Computed values

When Mg on Hf's site next to Si on Hf's site in monoclinic HfO2 [P21/c] (charge -1, spin 1/2, about C1 symmetry) is calculated with DD-PBE0 on HSE06 geometries (remark: this charge is never the stable one), the summed spin population Σρ(Hf) is -0.02 electrons, the summed spin population Σρ(Mg) is 0.00 electrons, the summed spin population Σρ(O) is 1.02 electrons and the summed spin population Σρ(Si) is 0.00 electrons.